With PBEsol, we obtain for diffusion of the Si self-interstitial along the Σ3 (112)[1-10] symmetric tilt grain boundary in fluorite CoSi2 (remark: not checked against measurements; the defect's lowest form includes an antisite, and might come apart) a segregation energy from the same defect in bulk CoSi2 (negative if bound) of -0.32 eV. With r2SCAN, we obtain for diffusion of the Co vacancy along the coincidence interface of Si-terminated CoSi2(111) with bcc Ta(110) (5:8 surface unit cells, twist angle 24.7°, in-plane strain in Ta of 0.5% and -1.5%) (remark: this method missed its lab check; an idealized interface) a segregation energy from the same defect in bulk CoSi2 (negative if bound) of -1.08 eV. Calculations on diffusion of the Co self-interstitial along the coincidence interface of Si-terminated CoSi2(111) with two sheets of graphene (surface cell ratio 3:7, relative rotation 10.9°, residual graphene strain 0.1% / 0.1%) with r²SCAN+rVV10 (remark: the same calculation in r2SCAN missed its lab check; an idealized interface; not relaxed in its magnetic state) yield a segregation energy from the same defect in bulk CoSi2 (negative if bound) of -0.26 eV. With r2SCAN, we obtain for diffusion of the Co vacancy along the coincidence interface of Si-terminated CoSi2(111) with N-terminated WC-type TaN(0001) (7:12 supercell match, relative rotation 10.9°, with the strain (-2.2% and -2.2%) applied to TaN) (remark: this method missed its lab check; an idealized interface; a lower structure may exist; the clean interface may be only metastable) a segregation energy from the same defect in bulk CoSi2 (negative if bound) of -1.28 eV. Calculations on diffusion of the Co vacancy along the coincidence interface of Si-terminated CoSi2(111) with Ti(0001) (matched at 7:12 surface cells, rotated by 10.9°, Ti strained by -2.2% and -2.2%) with r2SCAN (remark: this method missed its lab check; an idealized interface; may depend on the cell's width; metastable, as the host can rebuild around the defect; the host has moments that may be an artifact; not relaxed in its magnetic state; the interface was relaxed in a higher electronic state) yield a segregation energy from the same defect in bulk CoSi2 (negative if bound) of -0.33 eV. With r2SCAN, we obtain for diffusion of the Si vacancy along the coincidence interface of Si-terminated CoSi2(111) with β-Si3N4(0001) (4:1 supercell match, relative rotation 0°, with the strain (-1.2% and -1.2%) applied to Si₃N₄) (remark: this method missed its lab check; an idealized interface) a segregation energy from the same defect in bulk CoSi2 (negative if bound) of -0.47 eV. Calculations on diffusion of the Co self-interstitial along the coincidence interface of Si-terminated CoSi2(111) with Ru(0001) (7:13 surface unit cells, twist angle 5.2°, in-plane strain in Ru of 2% and 2%) with PBEsol (remark: the same calculation in r2SCAN missed its lab check; an idealized interface) yield a segregation energy from the same defect in bulk CoSi2 (negative if bound) of -0.40 eV. With PBEsol, we obtain for diffusion of the Co vacancy along the coincidence interface of Si-terminated CoSi2(111) with N-terminated wurtzite AlN(000-1) (9:13 supercell match, relative rotation 13.9°, with the strain (0.7% and 0.7%) applied to AlN) (remark: the same calculation in r2SCAN missed its lab check; an idealized interface) a segregation energy from the same defect in bulk CoSi2 (negative if bound) of -1.08 eV.